First-principles data

orthorhombic KPO2F2 in Pnma by r2SCAN -> formation energy per atom -2.7 eV per atom
tetragonal YNi2As2 in P4/nmm by r2SCAN -> formation energy per atom -0.8 eV per atom
RbCuPS4 in I4/mcm by r2SCAN+rVV10 -> formation energy per atom -0.6 eV per atom
tetragonal Ba2Au3Al4Si in P-4m2 by r2SCAN -> formation energy per atom -0.6 eV per atom
KMgNiAtO6 in P312 by r2SCAN+U -> formation energy per atom -1.3 eV per atom
rhombohedral Mg12InGa6 in R-3 by r2SCAN -> formation energy per atom -0.1 eV per atom
orthorhombic RaH2Br4 in Fdd2 by r2SCAN+rVV10 -> formation energy per atom -1.2 eV per atom
cubic ScMnRuH6 in F-43m by r2SCAN -> formation energy per atom -0.4 eV per atom
trigonal CsYSnBr6 in P312 by r2SCAN+rVV10 -> formation energy per atom -1.7 eV per atom
C8H32N4O16P4 in P-1 by r2SCAN+rVV10 -> formation energy per atom -0.9 eV per atom
orthorhombic IrI2F2 in Cmmm by r2SCAN+rVV10 -> formation energy per atom -1.0 eV per atom
Sc2NiS in Cmcm by r2SCAN -> formation energy per atom -1.3 eV per atom
cubic K6CaCl8 in Fm-3m by r2SCAN+rVV10 -> formation energy per atom -2.4 eV per atom
monoclinic Rb3SnBiSb2 in Cm by r2SCAN+rVV10 -> formation energy per atom -0.5 eV per atom
MoPt2Ag in P4/mmm by r2SCAN -> formation energy per atom -0.2 eV per atom
tetragonal FeCo2 in I4/mmm by r2SCAN -> formation energy per atom -0.1 eV per atom
TmMo2SbO9 in C2/c by r2SCAN -> formation energy per atom -2.4 eV per atom
monoclinic Sc6PtP2Se3 in C2/m by r2SCAN -> formation energy per atom -1.7 eV per atom
monoclinic TlBiO2 in C2/c by r2SCAN+rVV10 -> formation energy per atom -1.1 eV per atom
Hf3Al7 in C2/m by r2SCAN -> formation energy per atom -0.4 eV per atom
tetragonal PtTeCl in P42/mmc by r2SCAN+rVV10 -> formation energy per atom -0.6 eV per atom
ZrMo5 in C2/m by r2SCAN -> formation energy per atom 0.0 eV per atom
trigonal SrHoInCl6 in P-31c by r2SCAN+rVV10 -> formation energy per atom -2.4 eV per atom
orthorhombic Ta2MoMn in Pmma by r2SCAN -> formation energy per atom -0.1 eV per atom